- Ni3Au2Cd3 (Pmmm), +3.38% shear strain between [100] and [001]: PBE computed VBM–CBM gap 0.00 eV
- YFe5Al7 (Imm2, No. 44): PBE heat of formation -0.40 eV per atom
- Ga3AlN2Sb2 (Cmm2): PBEsol mass per unit volume 5.731 g/cm^3, mean nearest-neighbour distance 2.130 Å, unit-cell parameter a 6.395 Å, unit-cell edge length b 8.039 Å, lattice parameter c 5.723 Å, avg. NN distance at the Sb site (4 neighbors) 2.725 Å
- W2RuIrO8 (Cmm2): r2SCAN cell volume per atom 11.1 Å³ per atom
- Lu3Mn6Sb2 (Im-3m): PBE net magnetization 1.58 μB per atom
- TaMoSe4, free-standing 2D crystal: LDA D(E) averaged from about 0.2 eV below to about 0.2 eV above EF 0.623 states/eV per atom
- sulfur (P3221, No. 154), ε_biax = +1.5% in the (0001) plane, all other strains zero: r²SCAN+D4 average electron effective mass 0.70 mₑ
- quartz (silica) (P3221, No. 154): HSE06@PBE computed VBM–CBM gap 7.87 eV; vs observed: band gap 9.0 eV (quartz, approximate)